Calculations on Ni substituting for Ru at the Σ7 (321)[-111] symmetric tilt grain boundary in CsCl-type RuAl (substituting for Ru 2.9 Å from the boundary plane, one solute atom per 1.00 nm²) with r2SCAN meta-GGA (remark: not checked against measurements) yield a solute segregation energy, referenced to a substitutional site in bulk RuAl (negative values favour segregation) of 0.14 eV.
With r2SCAN meta-GGA, we obtain for the (001) surface of Pt2Si (space group I4/mmm) (17.9 Å slab, with a stepped cut in a cell of 5.58 × 5.58 Å, for the Pt atom 1.16 Å below the outermost atom) a Bader effective charge Q of -0.84 e and a nearest Pt–Si separation of 2.332 Å.
Calculations on Cl atom transfer from adsorbed AlHCl to the Al-terminated NiAl(100) surface, leaving AlH* with r²SCAN+rVV10//rev-vdW-DF2 (remark: this method puts whole depositions too far uphill) yield an energy change of the surface reaction, each species adsorbed on its own of -0.30 eV.
With HSE06 ΔSCF on r²SCAN+rVV10 geometries, we obtain for a surface O atom (bonded to 3 Al, and to In of the adsorbate; 0.1 Å below the adsorbate-free surface's top heavy atom; one of 3 alike) beside intact adsorbed InCl3 on bare (0001) surface of α-Al2O3 (coverage 0.73 per nm²) (remark: its lab check passed, but had no case like this) an O 1s core-level binding energy (CLBE, from the surface's pre-adsorption vacuum level, aligned to one measured peak) of 536.09 eV and an O 1s binding energy shift relative to the substrate peak of 0.86 eV.
Calculations on substitutional arsenic on the aluminum site in wurtzite aluminum nitride (net spin 0 μB at charge +2 and 1 μB at charge +1) with DD-r²SCAN (remark: one charge is never the lowest (negative U); such values missed their lab check) yield a vertical emission energy for recombination of a conduction band electron with the defect in charge state +2 of 1.10 eV, a vertical excitation energy from the defect level to the CBM, initial charge state +1 of 4.38 eV, a vertical PL energy, valence band hole captured by the defect at q = +1 of 2.27 eV and a vertical excitation energy from the VBM to the defect level, initial charge state +2 of 5.55 eV.
With DFT (PBEsol), we obtain for the band of the O-H stretch of hydrogen-bonded OH bonded to Si (the lower in wavenumber of 2 such; one mode per cell) at the reacting site after the step O-H* + SiMe3(NMe2) → O-SiMe3* + HNMe2 on α-quartz SiO2(0001) with 9.7 geminal silanols per nm² (1.4 nm² cell) (remark: not checked against measurements; the product may have lower forms) an IR intensity per cell with the field normal to the surface of 4.0 km/mol.
Calculations on the recoil ejection of Cl from the surface of Si(100)-(2×1), with one H on each dimer atom, then modified (added HCl: 3.4 per nm²) (kick along the outward normal to the Cl atom, which has 1 Cl-Si bond to the surface and is outermost, 1.18 nm² cell at 0 K, one trajectory after a recoil of 4.685 eV, the departing fragment being the kicked atoms with any ligands that hung on them, less any that have broken away) with r²SCAN molecular dynamics yield a height of the departing fragment above its starting position at 10.31 fs of 0.51 Å, a height of the departing fragment above its starting position at 22.53 fs of 1.04 Å, a height of the departing fragment above its starting position at 37.93 fs of 1.56 Å, a height of the departing fragment above its starting position at 59.93 fs of 2.00 Å and a height of the departing fragment above its starting position at 136.93 fs of 2.50 Å.
Calculations on the etch step Br2(g) → Br (on 1 Hf and 1 O) + Br (on 1 Hf) (Br2 breaking its Br-Br bond) on pristine amorphous HfO2 surface (1.19 nm² cell) with transition-state theory on r²SCAN+rVV10 (remark: not checked against measurements; a lower path may exist; one patch of a glass that a learned potential made) yield a log10 of the barrier-crossing rate constant in s⁻¹ from the initial state, 25 °C of 9.8, a log10 of the barrier-crossing rate constant in s⁻¹ from the initial state, 250 °C of 11.0 and a log10 of the barrier-crossing rate constant in s⁻¹ from the initial state, 600 °C of 11.6.
Calculations on the aqueous conversion of [Mn(C10H12N2O8)(H2O)]²⁻ (pentagonal bipyramidal, sextet, ligand bound by 2 amine N and 4 carboxyl O) to [Mn(C10H12N2O8)(H2O)2]²⁻ (capped octahedral, sextet, ligand bound by 2 amine N and 3 carboxyl O) (balanced by liquid water; ligand, in any protonation state: ethylenediaminetetraacetate) with ωB97M-V/SMD//B3LYP-D4 with no outer waters (remark: not checked against measurements) yield a standard-state Gibbs free energy change (25 °C) of 27.8 kJ mol⁻¹.
Calculations on the reaction RhCl3* → RhCl2* + Cl* on Rh(111) precovered with 11.9 H per nm² (1.01 nm² cell) with RPBE//rev-vdW-DF2 (remark: the clean surface's value is doubtful) yield a change in apparent activation energy relative to the clean surface, both measured from the gas phase of 1.07 eV.
With ωB97M-V/C-PCM//B3LYP-D4, we obtain for the aqueous cleavage of the Hf-O bond of Hf(OH)3-OY(OH)2(H2O) (a cluster model of doped or mixed HfO2) by F⁻ (3 further explicit waters, etchant at 1 mol/L, a path on which the metal first binds the new group) (remark: this method missed its lab check; the metal has fewer neighbors than in many solids, so may react far more easily than its film; the metal may hold too few waters; ωB97M-V's barriers on metals are below measured ones; forms with a further bridge, which can be much lower, were left out) a ΔG‡(25 °C, largest rise from reactants or any earlier minimum) of 50.1 kJ mol⁻¹ and a log10(k_Eyring/s⁻¹) per bond at 25 °C with 1 mol/L etchant of 4.0.
With r2SCAN meta-GGA, we obtain for an O vacancy with added Se near the interface of amorphous SiO2 on amorphous InGaZnO4 (0.8 Å into the amorphous InGaZnO4 from interface 1) (remark: one site in one model; not checked against measurements) a binding energy with respect to atomic Se (positive = exothermic binding), q = +1 → +1 of 3.17 eV and a binding energy with respect to atomic Se (positive = exothermic binding), q = 0 → 0 of 4.04 eV.
With optB88-vdW on rev-vdW-DF2 geometries, we obtain for an ordered monolayer of the thiol C12H23F3S (R-SH → RS* + ½ H2, R = 12,12,12-trifluorododecyl) on pristine (111) facet of Pt (4.28 molecules per nm², 2 per cell) (remark: not checked against measurements; noisy by about 0.05 eV) a surface work function prior to functionalisation of 6.00 eV.
Calculations on a Ga dangling bond back-bonded to three N atoms near the interface of SiO2 on the polar faces of GaN (0.7 Å into the GaN from interface 1, the Ga face, (0001), of GaN against SiO2, total charge 0, reaction: among the atoms of Ga-H + NH3, a step that breaks Ga-H and N-H and forms Ga-N and H-H) with HISS (remark: one path at one site in one model; a more direct path may be much lower; not checked against measurements) yield a forward reaction barrier of 1.71 eV and an activation energy for the reverse reaction, Ea,r of 0.34 eV.
With r2SCAN meta-GGA, we obtain for Br migration by the interstitial mechanism in HfN (space group Fm-3m) (at rest Br takes a site of N and pushes that atom out, at the highest saddle for diffusion in three dimensions, Br next to 4 N and 4 Hf, host N displaced off the lattice sites) a nearest Br–N separation of 2.27 Å, a nearest Br–Hf separation of 2.32 Å and a d(Br–V_N) with the vacancy at the nearest ideal N site of 1.50 Å.
Calculations on a chlorine–arsenic defect pair (Cl_C–As_Si) in 4H-silicon carbide (in its lowest form at each charge) with HSE06 hybrid DFT (remark: not checked against measurements) yield an E(+/0) - E_VBM of 2.47 eV, a pressure coefficient of the (+1/0) transition level relative to the valence band maximum of 6 meV/GPa and a pressure coefficient of the (+1/0) transition level relative to the conduction band, as depth below the CBM of -3 meV/GPa.
With rev-vdW-DF2, we obtain for adsorbed N2H4 on Ru(10-15) with preadsorbed O at 8.9 atoms/nm² (1.35 nm² cell) (remark: the layer rearranges into a higher form than its reference, and a lower one may exist; the search may have missed a lower arrangement of the layer) a net atoms-in-molecules (AIM) charge of the adsorbate of 0.36 e, a Δφ on adsorption of -1.24 eV and a highest harmonic vibrational frequency of the adsorbate of 3390 cm^-1.
With r²SCAN + harmonic transition-state theory, we obtain for silicon dangling bond with two Si neighbors and one O neighbor, near the interface between Si(001) and HfSiO4 (0.6 Å into the Si from interface 2, the lower (001) face of Si against HfSiO4, total charge -1, reaction: Si-H + H in a bond of the channel → bare Si + H2) (remark: one path at one site in one model; the bonds that change differ from those named; only H's modes are counted, with one too many at the saddle; no tunnelling; the same calculation in HSE06 missed its lab check) a kf,H/kf,D at 125 °C of 1.9, a kf,H/kf,D at 400 °C of 1.4, a ratio of reverse rate constants for H and D, kr(H)/kr(D), at 125 °C of 2.0 and a ratio of reverse rate constants for H and D, kr(H)/kr(D), at 400 °C of 1.6.
Calculations on vacancy-mediated migration of tantalum in niobium disilicide (space group P6_222, hexagonal) (on Nb's site, paired with a vacancy of Nb) with optB86b-vdW on r²SCAN geometries (remark: the same calculation in r2SCAN missed its lab check; an upper bound) yield an activation energy for diffusion with a frozen-in vacancy concentration of 4.84 eV.
With HSE06//r²SCAN+rVV10, we obtain for the removal of one surface atom as GeH2(g) on 8.2 H atoms nm⁻² on initially bare Si0.5Ge0.5(100) with p(2×2) buckled dimers (1.23 nm² cell) (remark: not checked against measurements; a rebuilt layer, which a real surface needn't reach; an upper bound; one random arrangement of the alloy) an energy of removal at the most favourable site found, using surface ligands where any are needed of 3.87 eV.
Calculations on the cleavage of the SiF-Si backbond by NH2O⁻ in water at a corner of the H-capped Si10 cage model of Si(111) (3 further explicit waters, etchant at 1 mol/L, associative path) with ωB97M-V/SMD//B3LYP-D4 (remark: this method missed its lab check) yield an electronic energy of the post-reaction complex with respect to the separated reactants of -180.0 kJ mol⁻¹.
Calculations on Be on Al's site in YAG (Y3Al5O12) (space group Ia-3d) (on the 24d site with 4 O neighbours at a mean 1.77 Å) with DD-RSH-CAM (remark: the host's gap may be too wide; this method missed its lab check) yield an E(0/−) - E_VBM of 2.57 eV and an E_CBM - E(0/−) of 5.51 eV.
With rev-vdW-DF2, we obtain for the elementary step SiH4* → SiH3* + H* on the Co/Si-terminated CoSi(100) surface precovered by 0.6 iPr-dad nm⁻² (1.56 nm² cell, iPr-dad: 1,4-diisopropyl-1,4-diazabutadiene) (remark: this method missed its lab check on clean surfaces' barriers; an adsorbed state may be short-lived; the saddle has no imaginary mode on a rigid slab; the saddle is mainly another motion than the bond's breaking) an energy barrier for the surface reaction from the adsorbed initial state of 0.11 eV.
Calculations on an O atom (bonded to 1 Ga and 3 Zn at 1.84 to 2.14 Å) in a-InGaZnO (In:Ga:Zn = 1:3:6) (defect-free, quenched sample 7) with LAK on r²SCAN geometries (remark: such values missed their lab check; a learned potential made the glass) yield a nuclear quadrupole coupling constant C_Q of ¹⁷O of -2.14 MHz.